Calculated properties

- the reaction C2H4* → CH2CH* + H* on Si/Ti-terminated Ti5Si3(0001): optB88-vdW//rev-vdW-DF2 (remark: the same calculation in rev-vdW-DF2 missed its lab check; the program warned about an electronic state) activation energy from the adsorbed reactant 0.84 eV, Ea,app (from the gas-phase reactant) -1.02 eV
- InGaZnO4 (P2/m), vacancy of O next to a vacancy of O, Ga and Zn ordered in rows, charge +1, spin 1/2, on the O site with 3 In and 1 Zn at a mean 2.12 Å and the O site with 3 In and 1 Zn at a mean 2.12 Å, about C2h symmetry, nucleus: Zn with 4 O at 1.93 to 2.17 Å, 3.75 Å from the atom with the most spin, mean of 2 alike: DD-PBE0 on HSE06 geometries (remark: this charge is never the stable one) eQV_zz/h (⁶⁷Zn) 31.6 MHz, atomic spin population (Voronoi partitioning) 0.074 electrons
- a single In adatom at a close-packed step of Ag(100): transition-state theory on RPBE with r2SCAN+rVV10's prefactor (remark: the same calculation in r2SCAN+rVV10 missed its lab check on barriers; only a scale, as the barrier is under 3 kT) per-path rate constant for hopping along the foot of the step at 400 °C 1.3e+11 s⁻¹
- Ga2O3 (amorphous), O atom (bonded to 2 Ga; 3.00 Å from the defect) at interstitial H (charge +1; as a hydroxyl; nearest metals Ga at 2.4 Å, Ga at 2.5 Å, Ga at 2.7 Å, Ga at 3.0 Å and Ga at 3.5 Å): HSE06 on r2SCAN geometries (remark: such values missed their lab check; a learned potential made the glass; includes a lasting rearrangement of the glass) ¹⁷O quadrupole coupling C_Q (eQV_zz/h) -6.13 MHz
- hexagonal Re (#194), suspended 1.25 nm diameter [0001]-oriented nanowire, 37 atoms per unit cell, T = 300 K, transport along the wire axis: r²SCAN (remark: not checked against measurements) G_ball 11.5 G₀, ballistic conductance per unit area 0.734 ×10¹⁵ S/m², Sharvin conductance per unit area relative to the bulk value 0.486, (σ/τ)/(σ/τ)_bulk at equal constant τ 0.270
- amorphous In-Ga-Zn-O (In:Ga:Zn = 2:2:1), O atom (neighbours Ga at 1.86 Å (which has 4 O), Ga at 1.87 Å (4 O), In at 2.17 Å (6 O)), defect-free, melt-quenched sample 8, broadened by 1 eV, energy scale aligned to the experimental peak of ZnO: r2SCAN with a full core hole (remark: not checked against measurements; a learned potential made the glass) O K-edge σ_abs at peak 1 of 2 1.14 Mb, O K-edge XANES peak height (absolute cross section, 2nd of 2 peaks) 0.96 Mb
- cleavage of the Si–O bond by aqueous HF2⁻ in the Si(OH)2F-OSi(OH)3 cluster model of SiO2, 6 extra explicit H2O, [etchant] = 1 M, associative pathway: ωB97M-V/SMD//B3LYP-D4 (remark: this method missed its lab check) electronic energy of the reactant complex relative to the isolated reactants -76.6 kJ/mol, electronic energy of the first transition structure (Si–F formation accompanied by H transfer) measured from the reactants at infinite separation -46.7 kJ/mol, electronic energy of the intermediate adduct with respect to the isolated reactants -77.5 kJ/mol, electronic energy ΔEel of the second TS (H transfer with rupture of the Si–O bond) referenced to the infinitely separated reactants -42.8 kJ/mol, electronic energy of the product complex relative to the isolated reactants -96.7 kJ/mol
- decomposition of AlH(CH3)2* to AlH(CH3)* + CH3* on CH2CHCH2-covered Al/Co-terminated CoAl(110) at 3.3 CH2CHCH2/nm², surface cell area 0.91 nm²: r2SCAN+rVV10//rev-vdW-DF2 (remark: this method puts whole depositions too far uphill; the slab's lower magnetic state isn't used) ΔrE for separately adsorbed species -0.94 eV